crystal, space group, case, method, mean density of states in a window of roughly ±0.2 eV centred on E_F [states/eV per atom]
(001) tetragonal hafnium antimonide Hf2Sb surface, "I4/mmm, #139", 4.7 Å thick film, r2SCAN meta-GGA, 1.033